crystal  space group  system  functional  remark  result  experimental value
TiScSi  -  (001)-oriented film, film thickness ~7 Å, plane indexed on the ordered lattice, Y replacing the outermost Sc atoms  DFT-PBEsol  -  work function Φ 2.66 eV  -
CaSrSi  F-43m  neutral vacancy on the Sr sublattice, 24-atom host supercell  DFT-PBEsol  -  total spin magnetic moment of the cell 1.917 μ_B; maximum local spin moment 0.151 μ_B  -
FePTe  P21/c  (001) surface, 5.5 Å film  DFT-r2SCAN  -  average nearest-neighbor distance ⟨dNN⟩ 2.283 angstrom; distance between the top and bottom atomic planes of the slab 3.620 angstrom; minimum interatomic distance 2.115 angstrom  -
A15 AuTi3  -  Mo incorporated on the Au sublattice, 25% Mo substitution  DFT-HSE06  -  DOS within ~0.4 eV of EF 0.905 states/eV per atom  -
Ca5Au4In  P4/mmm  Zn substituting for Au (site 2 of 2), 1 in 16  DFT-r2SCAN  -  cell parameter a 3.617 angstrom; c lattice constant 18.68 angstrom; ⟨dNN⟩ (dopant site, 8-fold coordination) 3.149 angstrom; relative change in mean atomic volume 0.133 %  -
Ti2LaKO6  P4/mmm  N incorporated on the O sublattice (site 3 of 3), 1 out of 24  DFT-r2SCAN  -  cell parameter a 3.909 angstrom; c lattice constant 7.877 angstrom; ⟨dNN⟩ (dopant site, 2-fold coordination) 1.943 angstrom; relative change in mean atomic volume 0.625 %  -
nickel(II) molybdate (NiMoO4)  Cmcm  -  r2SCAN+rVV10  doubtful  harmonic mean of the directional hole effective masses 2.234 m_0  -
BiTi2Hf2Sb  I4mm  In incorporated on the Sb sublattice, 1 out of 5  DFT-PBEsol  -  DOS within ~0.4 eV of EF 0.699 states/eV per atom  -
Au3La3Sb4  I-43d  P incorporated on the Sb sublattice, 1 out of 16  r2SCAN+D4+SOC  doubtful: it includes the strain energy of another functional's geometry  substitution energy 0.53 eV  -
NiNbO4  C2/m  -  DFT-PBEsol  -  mean atomic volume 11.8 Å3/atom  -
La2RuN3  Immm  O substituting for N (next to 2 Ru), 1 in 15  DFT-HSE06  doubtful: the run may have ended in a false, metastable or unconverged electronic or spin state  substitution energy -3.32 eV  -
SrMgPd  -  (100) film, about 8 Å thick  HISS  -  DOS within ~0.2 eV of EF 0.367 states/eV per atom  -
Sc2TeSe  R-3m  neutral native Se interstitial, 28-atom host supercell  DFT-r2SCAN  -  largest atomic shift in the host crystal 1.098 angstrom  -
Fe3S8  R-3  neutral vacancy on the S sublattice (4-fold site), 33-atom host supercell  PBEsol+DMFT  -  largest long-lived d-shell local moment in the paramagnetic state 0.686 μ_B; maximum short-time (τ = 0) d-shell moment 1.718 μ_B  -
Sn2Ge13Si  Cm  neutral Ge vacancy (site 11 of 13), 32-atom cell  DFT-r2SCAN  -  average nearest-neighbor outward relaxation at the defect site -0.261 angstrom; largest atomic shift in the host crystal 0.440 angstrom  -
silicon monotelluride (SiTe)  R-3m  Al incorporated on the Si sublattice, 1 out of 14  r2SCAN+rVV10  -  DOS within ~0.4 eV of EF 0.104 states/eV per atom  -
(100)-oriented Ni8Pt surface  I4/mmm  3.7 Å thick layer  DFT-HSE06  doubtful: the cells may be in different spin or electronic states, so their differences needn't come from the stated change  work function Φ 4.09 eV  -
MoW4Si10  C2/m  -  DFT-r2SCAN  -  formation energy from the elements -0.34 eV atom⁻¹  -
Cd4SSeTe2  Amm2  I substituting for Se, 1 in 4  SevenNet-0 (machine-learned potential)  -  substitution energy -0.02 eV  -
MgGeO3  Cm  -  MACE-MPA-0 (machine-learned potential)  -  modulus of rigidity (Hill average) 51.57 GPa; isotropic Young's modulus in the Voigt–Reuss–Hill (VRH) scheme 133.5 GPa; highest Γ-point phonon frequency of the simulation cell 765.2 cm-1; Voigt-Reuss-Hill Poisson ratio ν_VRH 0.294; polycrystalline P-wave velocity 6.434 km/s; vt (polycrystal) 3.473 km/s  MgGeO3 (ilmenite structure, R-3): longitudinal speed of sound 7.97 km/s (polycrystal), transverse speed of sound 4.21 km/s (polycrystal)
Ga2Co2Sr  P4/nmm  -  DFT-PBEsol  -  bulk modulus B0 95 GPa  -
CdMg2O3  C2/c  -  MACE-MPA-0 (machine-learned potential)  -  mean atomic volume 11.1 Å3/atom  -
Pb5Sn2S5Se2  Cm  -  DFT-HSE06  -  cell parameter a 7.325 angstrom; length of lattice vector b 4.229 angstrom; c lattice constant 24.31 angstrom  -
(001)-oriented Ni3Pd4TiGe4 surface  P-42m  19.2 Å thick layer  DFT-PBEsol  -  average nearest-neighbor distance ⟨dNN⟩ 2.437 angstrom; distance between the top and bottom atomic planes of the slab 16.84 angstrom; minimum interatomic distance 2.350 angstrom  -